[r²SCAN + SOC] Pb2Rb3I2Br5 [I4/mmm]: r²SCAN bandgap including SOC = 1.31 eV
[r²SCAN + SOC] GaCd2CuSe4 [I-42m]: r²SCAN bandgap including SOC = 0.56 eV
[r²SCAN + SOC] ScCdRbS3 [P2_1/m]: r²SCAN bandgap including SOC = 2.47 eV
[r²SCAN + SOC] GaPSeS3 [P1]: r²SCAN bandgap including SOC = 2.45 eV